Calculated properties

[DFT-HSE06] rutile TiO2, Ta substitutional on Ti (Ta_Ti) (remark: this method missed its lab check on levels): PL FWHM (300 K, hole capture, initial charge 0) = 0.63 eV
[rev-vdW-DF2] loss of one H atom from adsorbed SiHF2 to the surface, forming SiF2* and H*, on Si-terminated NbSi2(10-12) (remark: not checked against measurements): reaction energy with each species adsorbed separately = -0.17 eV
[DFT (LDA)] anatase TiO2 with 1 Y for Ti and 1 interstitial H in 8 formula units, lowest arrangement found, stress-free, space group P1, the ideal anatase cell's axes a ≤ b (remark: not checked against measurements): lattice parameter along the a axis = 3.727 Å, b-axis lattice constant = 3.745 Å, c = 10.043 Å, V_cell/Z = 35.04 Å3, maximum deviation from 90° of the angles between lattice vectors = 1.1 degrees
[HSE06-D3(BJ) on r²SCAN+rVV10 geometries] one Cl atom on free-standing monolayer h-BN with a divacancy, in its as-landed position (remark: bonds of the sheet break open): total magnetization = 1 μB, calculated Γ-point band gap (70-atom sheet supercell) = 2.69 eV
[ωB97M-V//r²SCAN+rVV10] otherwise H-passivated Si(001)-2×1 surface, reaction Ge2H6(g) → GeH3* + GeH3* (dissociative adsorption; GeH3 goes to the Si atom and GeH3 to the C atom) at the two atoms of one dimer (bare Si and bare C), surface cell area 2.36 nm² (remark: not checked against measurements): energy of adsorption before reaction, with negative values for bound states = -0.43 eV, ΔE_rxn from the separated reactants to the product, at the most favourable site found = -2.50 eV
[optB88-vdW//rev-vdW-DF2] CCHCHCHCC adsorbate on Cu(111) (remark: the same calculation in rev-vdW-DF2 missed its lab check): formation energy w.r.t. CH4(g) + H2(g) = 9.37 eV
[optB88-vdW//r²SCAN+rVV10] amorphous Ta2O5 surface bearing 4.7 OH groups per nm², inhibitor layer of trimethoxy(propyl)silane (bound by Si(nPr)(OMe)3 + H* → SiC5H13O2* + CH4O), 1.27 nm² surface unit cell (remark: r2SCAN+rVV10 missed its lab check on layers' densities and losses; one patch of a glass that a learned potential made; the slab has a lower form): differential adsorption reaction energy per molecule, 0 → 0.8 molecules/nm² (negative = exothermic) = -1.46 eV, differential adsorption reaction energy per molecule, 0.8 → 1.6 molecules/nm² (negative = exothermic) = -1.14 eV, differential adsorption reaction energy per molecule, 1.6 → 2.4 molecules/nm² (negative = exothermic) = -0.86 eV
[r²SCAN-D4//ωB97X-D3(BJ)] the gas-phase dissociative ionization e⁻ + CHBrI → CHI + Br⁺ + 2 e⁻ (remark: not checked against measurements; a ground state's spin is unsure): thermochemical threshold at 0 K = 15.17 eV
[DFT-PBEsol] Pca2₁ HfO2 with 3.12% Ti on the cation sites, stress-free, one Hf31TiO64 SQS, homogeneous ferroelectric reversal, oxygen shifting across the cation planes via the Pbcm phase (remark: not checked against measurements): switching barrier Eb = 162.5 meV per formula unit, end-point energy difference of the switching path (final minus initial) at fixed dopant arrangement = 0.1 meV per formula unit, half the switched polarization along c = 68.0 μC/cm2
[DFT-HSE06] regular silicon-silicon bond near the interface of SiO2 on Si0.75Ge0.25(001) biaxially strained to match silicon, Si0.75Ge0.25 side of interface 1, d = 1.6 Å, NN = 1 O + 3 Si (remark: one site in one model; one charge is only metastable; this method missed its lab check): trap energy ET − EV for the +2/+1 transition, with respect to the Si0.75Ge0.25 valence band = -0.30 eV, conduction band minimum of Si0.75Ge0.25 minus the (+2/+1) charge transition level = 1.21 eV, (+2/+1) charge transition level above the a-SiO2 VBM = 3.44 eV, Ec − E(+2/+1), amorphous SiO2 = 4.03 eV, trap energy ET − EV for the +2/0 transition, with respect to the Si0.75Ge0.25 valence band = -0.71 eV, conduction band minimum of Si0.75Ge0.25 minus the (+2/0) charge transition level = 1.62 eV
[ωB97M-V//ωB97X-D3(BJ)] the gas-phase dissociative electron attachment e⁻ + CH2=CMeCOOMe → CH3OCO + CH3CCH2⁻, parent molecule: methyl methacrylate (remark: not checked against measurements): thermochemical threshold at 0 K = 3.73 eV
[optB88-vdW//rev-vdW-DF2] NHNH adsorbate on Mo(111) (remark: the same calculation in rev-vdW-DF2 missed its lab check): adsorption energy E_ads (negative = bound) = -2.99 eV, formation energy w.r.t. NH3(g) + H2(g) = 0.18 eV